Compound; Symmetry; Theory; Heat of formation [eV atom⁻¹]
LaCd2SnGe; I4mm; DFT (PBEsol); -0.40